Simulation summary

formula  space group  functional  cell volume per atom [Å3/atom]
TiPtSe4  P2/m  vdW-DF-cx  21.7